{"compound": "zinc monoxide (ZnO)", "system": "bismuth at the zinc position, in the q = +1 charge state", "method": "r²SCAN", "remark": "such values missed their lab check, which had only other elements", "average change in zinc 2p binding energy from its perfect-crystal value for 10 atoms 3.3 Å from the defect center (initial-state approximation) [eV]": 0.56}